Simulation summary

- adsorbate reaction NH* + O* ⟶ OH* + N* on the (10-15) surface of ruthenium: rev-vdW-DF2 (remark: this method missed its lab check) ETS − EIS, with the reactants adsorbed separately as the initial state 0.71 eV